Calculated properties

Within RPBE, vacancy-mediated diffusion of substitutional P paired with a vacancy on the Ru sublattice along the Σ3 (112)[11̄0] symmetric tilt boundary of CsCl-type RuAl (remark: not checked against measurements; the defect's lowest form includes an antisite, and might come apart; a path might leave an antisite behind) is found to have a migration energy barrier in the [11̄0] direction of 2.26 eV and a migration energy barrier in the [111̄] direction of 2.93 eV.
Interstitial Fe in ZrSiO4 in I41/amd (in the lowest form on its migration path) was studied in DFT-r2SCAN (remark: the supercell may bias an open shell's anisotropy; not checked against measurements), where its algebraically smallest eigenvalue of P_ij, the elastic dipole tensor, in the +3 charge state with E_F at the valence-band edge (positive if the crystal expands) equals 12.1 eV, its intermediate principal value of the elastic dipole tensor (positive = expansive) for charge state +3, Fermi level at the VBM equals 13.5 eV and its most positive principal value of the elastic dipole tensor for charge state +3, Fermi level pinned at the VBM (positive for an expansive defect) equals 23.0 eV.
A Cl atom (bonded to 2 Zr of the surface) of reacted WCl6 (split into Cl5W (on O and Zr) and Cl (on Zr)) on bare m-ZrO₂(1̄11) surface (0.75 nm⁻² coverage) was studied in r²SCAN+rVV10 (remark: other products may be lower), where its length of the shortest bond from chlorine to surface zirconium equals 2.58 Å, its Cl-Zr bond length to surface (max) equals 3.03 Å and its vertical distance above the highest heavy atom of the adsorbate-free surface equals 0.9 Å.
The recoil ejection of HfCl4 from the surface of amorphous HfO₂ slab, bare before O was replaced by 2 Cl at 7.5 per nm² (HfCl₄ incl. shared ligands, outward surface-normal recoil of 5.693 eV (one trajectory), 2 Hf-Cl, 1 Cl-Hf surface bonds, Hf 1.39 Å below the top atom, 1.19 nm² cell, 0 K) was studied in r²SCAN molecular dynamics (remark: a learned potential made the glass), where its vertical displacement of HfCl₄ at 251.04 fs equals 3.52 Å, its vertical displacement of HfCl₄ at 299.03 fs equals 4.00 Å, its vertical displacement of HfCl₄ at 353.03 fs equals 4.51 Å, its vertical displacement of HfCl₄ at 410.03 fs equals 5.01 Å, its vertical displacement of HfCl₄ at 470.03 fs equals 5.50 Å and its vertical displacement of HfCl₄ at 536.03 fs equals 6.00 Å.
Within rev-vdW-DF2, HCl adsorbed on the Rh(211) surface precovered with 5.6 × 10^14 Cl atoms/cm² (simulation cell of 1.07 nm² in the surface plane) is found to have a shortest Cl–Rh bond length between adsorbate and surface of 2.52 Å and an intramolecular Cl–H bond length of the adsorbed species of 1.33 Å.
sequential thermal exposure of Ni/Si-terminated NiSi(010) (axes b < a < c) to Ni(allyl)Cp and then SiH₃N(CH₃)₂ for NiSi ALD (doses: 10 Pa for 2 s then 100 Pa for 10 s, with 5 s purges) was studied in a mean-field microkinetic model on rev-vdW-DF2 (worse than guessing on published processes) (remark: this model missed its lab check; growth from the precursor alone may be false; the precursor already loosens a ligand as it lands; the model has no sink for the precursor's carbon, so any that stays limits growth; saturation is unsure, as dense layers rebuild the surface; no growth of NiSi, with solid C favoured; that may be false, as this functional puts deposition too far uphill; not yet steady; a gap in growth may be false, as a full layer can jam in the model), where its net areal density of Ni atoms added per cycle at 200 °C equals 0.025 atoms/nm² and its net areal density of Si atoms added per cycle at 200 °C equals 0.051 atoms/nm².
The O primary knock-on atom (PKA) in InGaZnO₄ (layered Ga/Zn-ordered phase, b < a < c, coordinated to 1 Ga + 3 In, 182 atoms, T = 0 K, direction about 3° from [100] at 62° to the closest bond, passing 0.9 Å from the In atom 3.9 Å along the path, one run at 14.3 eV recoil) was studied in RPBE on r²SCAN geometries (remark: not checked against measurements; may be off, as a trajectory didn't conserve energy well; may depend on the k-points and the cell's size), where its maximum potential energy along the trajectory relative to the perfect crystal equals 10.64 eV.
Within LC-ωPBE-D3(BJ)/SMD//B3LYP-D4, the aqueous reaction H5FO9Si6 (SMILES F[Si]12O[SiH]3O[SiH]4O[SiH](O3)O[SiH](O[SiH](O4)O1)O2) + H2O → H7FO10Si6 (SMILES O[SiH]1O[SiH]2O[SiH](O1)O[SiH]1O[SiH](O2)O[Si](O)(F)O1) (undissociated molecules at 1 mol/L in pure water, no explicit solvent) (remark: checked against only a few measurements) is found to have a Gibbs free energy change for the reaction at 25 °C of 12.7 kJ/mol.
Within PBEsol ΔSCF on r²SCAN+rVV10 geometries, an F atom (in a molecule with no bond to the surface; bonded to Cl; accepting an H bond from O; one of 2 alike) of intact adsorbed ClF3 on Si(100)-(2×1), with one OH and one H on each dimer, and every OH on the same side of the row (coverage 0.85 per nm²) (remark: not checked against measurements; the surface is metastable, as it has a lower form; at best metastable, as a reacted form is lower; less sure, as electrons probably drifted into a level that the hole pulls down) is found to have an E_B(F 1s) minus E_B of F bonded to Cl in gaseous ClF₃ (F–Cl 1.71 Å) of -3.70 eV.
cubic BAs in #216 ((111)[112̄] shear test under a steady hydrostatic tensile preload of 2 GPa, otherwise free to deform, stress and strain zeroed after preloading) was studied in DFT-r2SCAN, where its relative volume change at 21% shear strain equals -0.1 %, its relative volume change at 24.5% shear strain equals -0.2 %, its relative volume change at 28% shear strain equals -0.6 %, its relative volume change at 31.5% shear strain equals -0.8 %, its relative volume change at 35% shear strain equals -1.2 % and its relative volume change at 38.5% shear strain equals -1.3 %.
Cd on Ga's site in beta-Ga2O3 in C2/m (charge +1, spin 1, on the Ga site with 6 O at a mean 2.00 Å, about Cs symmetry, nucleus: Ga with 4 O at 1.82 to 1.88 Å, 1.88 Å from the atom with the most spin, mean of 2 alike) was studied in DD-PBE0 on HSE06 geometries (remark: the isotropic part lacks core polarization), where its A_iso(⁶⁹Ga) equals -30.4 MHz and its ⁶⁹Ga anisotropic hyperfine parameter b (A∥ = a + 2b) equals 0.75 MHz.
the reaction O3* → O2* + O* on Ru(0001) precovered with 2.9 C2H5 per nm² (1.02 nm² cell) was studied in RPBE//rev-vdW-DF2 (remark: an adsorbed state may be short-lived; it may split as it lands; the layer rearranges into a higher form than its reference, and a lower one may exist; the search may have missed a lower arrangement of the layer; no saddle, as the path falls straight to the products; a reactant or product has no intact minimum), where its maximum of the proposed path's energy profile (separately adsorbed products set to zero) equals 3.20 eV.
Within PBEsol (partly with r²SCAN force constants) + T-matrix and Boltzmann transport, a Ti atom occupying an Al lattice site (TiAl) in cubic AlSb in #216 (defect charge -1, spin moment 2 μ_B, concentration 1·10²⁰ cm⁻³, neglecting scattering by free electrons and holes) (remark: the same calculation in r2SCAN missed its lab check on dopants that give free carriers; the defect's scattering is probably a little low; leaves out scattering by the defect's spin or reorientation) is found to have a lattice thermal conductivity at room temperature with defect scattering from force-constant changes only of 22.2 W/m-K.
An O atom (bonded to 3 Ga; 2.98 Å from the defect) at interstitial H (charge +1; as a hydroxyl; nearest metals Ga at 2.3 Å, Ga at 2.6 Å, Ga at 2.7 Å, Ga at 3.1 Å and Ga at 3.3 Å) in amorphous gallium-zinc oxide (2:1 Ga:Zn) was studied in LAK on r²SCAN geometries (remark: such values missed their lab check; a learned potential made the glass; includes a lasting rearrangement of the glass), where its ¹⁷O quadrupole coupling C_Q (eQV_zz/h) equals 5.72 MHz.
Within DFT-r2SCAN, an O atom (bonded to 2 In and 2 Zn; 3.97 Å from the defect) at interstitial H (charge +1; as a hydroxyl; nearest metals Zn at 2.4 Å, In at 2.5 Å, In at 2.6 Å, In at 2.7 Å and Zn at 2.8 Å) in amorphous indium-zinc oxide (2:1 In:Zn) (remark: not checked against measurements; a learned potential made the glass; without the cell's charged background, about 0.2 eV higher per unit of positive charge; with the core hole its sign may differ) is found to have an initial-state O 1s core-level binding energy shift relative to the O average in the defect-free film of -0.18 eV and an initial-state ΔBE(O 1s) vs. the same atom without the defect of 0.06 eV.
Within rev-vdW-DF2 with HSE06 band edges, a Cd atom occupying an Al lattice site (CdAl) in luzonite Ga₀.₇₅Al₀.₂₅As in #215 (ordered alloy, elemental reference states for all atomic chemical potentials) (remark: not checked against measurements) is found to have a defect formation energy at mid-gap of 1.29 eV and a defect charge state q (E_F at midgap) of -1 e.
The band of the Si-O stretch of OH bonded to Si (one mode per cell) at the reacting site after the step O-MoCl4* + H2S → O-MoCl3(SH)* + HCl (earlier: MoCl5 binds at O-H and loses Cl as HCl) on OH-terminated α-cristobalite SiO₂(101) with 4.9 single Si-OH groups per nm² (lateral cell size 1.6 nm²) was studied in DFT-PBEsol (remark: not checked against measurements; the product may have lower forms), where its I_IR per cell (E ⊥ surface) equals 15 km/mol.
Within HSE06 ΔSCF on r²SCAN+rVV10 geometries, a surface Al atom (bonded to 5 O, and to O of the adsorbate; 3.4 Å below the adsorbate-free surface's top heavy atom) beside reacted OH (turned into H2O (with H from the slab, on Al)) on amorphous Al₂O₃ with 7.2 OH groups/nm² (0.90 nm⁻² coverage) (remark: its lab check passed, but had no case like this; one small patch, and a learned potential made the glass; the surface is metastable, as it has a lower form; other products may be lower) is found to have an Al 2p3/2 BE shift from the substrate signal of 0.03 eV.
Within LC-ωPBE-D3(BJ)/SMD//B3LYP-D4 with no outer waters, Pt(OH)₄(H₂O)₂ + C₂H₅NO₂ = Pt(C₂H₄NO₂)(OH)₃(H₂O) + 2 H₂O (aqueous) (ligand, in any protonation state: glycinate) (remark: not checked against measurements, and ωB97M-V/SMD's mean absolute error on binding constants is 9.3 log units) is found to have a log K_eq at 25 °C of 18.0.
A Ga atom (neighbours O at 1.79, 1.87, 1.87 and 2.00 Å; nearest metal In at 3.01 Å; 2.3 Å from the defect) at an O vacancy (charge +2; the missing O was bonded to 1 In and 3 Ga; nearest metals Ga at 2.2 Å, Ga at 2.3 Å, Ga at 2.3 Å, In at 2.7 Å and Ga at 3.0 Å) in amorphous indium-gallium oxide (1:1 In:Ga) was studied in LAK on r²SCAN geometries (remark: such values missed their lab check; a learned potential made the glass), where its quadrupole interaction constant C_Q of the ⁷¹Ga nucleus equals 36.0 MHz and its η (EFG) equals 0.59.
Within RPBE on rescaled r²SCAN geometries, an additional N atom in a-Ti₃₅Al₁₅N₅₀ (saddle point that sets the percolation threshold energy in one cell, nearby Ti at 1.81, 1.98 and 2.23 Å, not ZPE-corrected) (remark: not checked against measurements; exchange with the host's own atoms wasn't searched, and may be easier; for H in metallic glasses such barriers are mostly above the measured ones; a learned potential made the glass) is found to have an activation energy Q_p for permeation from gaseous N₂ on a per-atom basis of 1.63 eV and an E_a,diff of 3.02 eV.
Within rev-vdW-DF2, IrF₆ adsorbed on the CH₃-precovered (6.8 nm⁻²), Al/Ir-terminated IrAl(110) surface (simulation cell of 1.02 nm² in the surface plane) (remark: an adsorbed state may be short-lived) is found to have a shortest bond from adsorbate Ir to surface Ir of 2.97 Å, a shortest F–Al bond length between adsorbate and surface of 1.79 Å and a maximum Ir–F bond distance in the adsorbate of 2.33 Å.
Within DFT-HSE06, Zn on Sn's site in rutile SnO2 in P42/mnm (net spin 2 μB at charge 0 and 1 μB at charge -1) (remark: the same atoms are lower as another defect) is found to have a trap level E_t − E_v (−/0) of 0.99 eV and a trap depth E_c − E_t (−/0) of 1.87 eV.
Pt(CO)* → Pt* + CO* on the Si-terminated PtSi(011) surface (b < a < c setting) with 15.8 Si nm⁻² preadsorbed (simulation cell of 1.58 nm² in the surface plane) was studied in harmonic transition-state theory on rev-vdW-DF2 (remark: this method missed its lab check on clean surfaces' barriers; the surface itself rearranges; the search may have missed a lower arrangement of the layer), where its log10 of the forward rate constant in s⁻¹ at 200 °C equals -0.3, its log10 of the forward rate constant in s⁻¹ at 300 °C equals 2.2, its log10 of the forward rate constant in s⁻¹ at 400 °C equals 4.0 and its base-10 logarithm of the per-site reverse rate constant in s⁻¹ at 300 °C and unit coverages equals 8.3.